amorphous InGaZnO4 (cooled at 3 K/ps), O atom (neighbours Ga at 1.84 Å (which has 4 O), Ga at 1.86 Å (4 O), Zn at 2.07 Å (5 O); H at 2.27 Å; 2.27 Å from the defect) at interstitial H (charge -1; as H on metal; nearest metals In at 1.8 Å, Ga at 1.9 Å, Ga at 2.5 Å, Ga at 2.8 Å and In at 3.8 Å); DFT-r2SCAN (remark: such values missed their lab check; a learned potential made the glass; usually not the lowest form at this charge; includes a lasting rearrangement of the glass); quadrupole coupling C_Q of ¹⁷O: -3.68 MHz; field-gradient asymmetry η: 0.74